Ta₃W₆NbMo₂ [Immm, No. 71] / WC (remark: doubtful: it includes the strain energy of another functional's geometry) / energy of mixing from TaW2Mo and TaW2Nb in the Immm structure -6.772 meV/atom